{"compound": "rhombohedral Bi₂Te₃ (0001) with an orthorhombic PbCl₂ (001) overlayer", "method": "r2SCAN+rVV10", "work of separation [J/m²]": 0.30, "shortest distance across [Å]": 3.59, "interface dipole [eV]": 0.08}
{"compound": "orthorhombic Ag₂O₃ (010) with a t-HfO₂ (001) overlayer", "method": "r2SCAN+rVV10", "work of separation [J/m²]": 1.79, "shortest distance across [Å]": 1.98, "interface dipole [eV]": 0.46}
{"compound": "orthorhombic Rh₂S₃ (100) on half-Heusler ZrCoBi (100)", "method": "r2SCAN+rVV10 with HSE06 band edges", "valence offset (film less substrate) [eV]": 0.14, "conduction offset (film less substrate) [eV]": -0.01}
{"compound": "I-42d MgSiAs2(110) on I-42d CuAlSe2(110)", "method": "hybrid DFT (HSE06)", "remark": "this method missed its lab check", "valence offset (film less substrate) [eV]": 0.08, "conduction offset (film less substrate) [eV]": -0.48}
{"compound": "interface between largely disordered Tl₃Tc and a-HfO₂, with 2 O/nm² at the interface", "method": "DFT (r2SCAN)", "remark": "a learned potential made the glass", "work function of the parted electrode [eV]": 4.033, "unrelaxed work of separation [J/m²]": 1.364}
{"compound": "bixbyite Gd₂O₃ (110) on monoclinic Sr₂B₂O₅ (001)", "method": "r2SCAN+rVV10 with HSE06 band edges", "remark": "4f levels left out", "valence offset (film less substrate) [eV]": 0.34, "conduction offset (film less substrate) [eV]": -0.43}
{"compound": "hexagonal PdTe (101̄0)/cubic Ba₂MgWO₆ (110) contact", "method": "r2SCAN+rVV10 with HSE06 band edges", "remark": "this method failed a lab check: a barrier's change between two metals on one substrate", "electron barrier [eV]": 0.81, "hole barrier [eV]": 3.48}
{"compound": "Ag (001) on Al-terminated aluminium diboride-type AlB₂ (0001)", "method": "r2SCAN+rVV10", "work of separation [J/m²]": 2.20, "work of adhesion (at most twice the metal's surface energy) [J/m²]": 2.20, "contact angle [degrees]": 46, "spacing [Å]": 2.04}